r²SCAN molecular dynamics run on aminated monoclinic HfO2(001), with 3.8 bridging NH2 and 3.8 bridging OH per nm², then modified (added HCl: 1.9 per nm²), recoil ejection of HfCl from the surface, outward-normal kick to the whole HfCl group incl. shared ligands, 6 Hf-O and 1 Cl-Hf bonds to the surface, Hf 3.18 Å below the highest atom, 1.06 nm² cell, 0 K, one trajectory, 25.11 eV recoil, departing fragment = kicked atoms plus ligands that stayed on them, minus any that broke away (remark: may be off, as the trajectory didn't conserve energy well) finished: restoring force on the departing fragment at 104.8 fs = 4.79 eV/Å, restoring force on the departing fragment at 133.3 fs = 2.26 eV/Å, restoring force on the departing fragment at 167.43 fs = 1.30 eV/Å, restoring force on the departing fragment at 204.72 fs = 3.77 eV/Å, restoring force on the departing fragment at 255.43 fs = -0.26 eV/Å, restoring force on the departing fragment at 309.36 fs = -1.38 eV/Å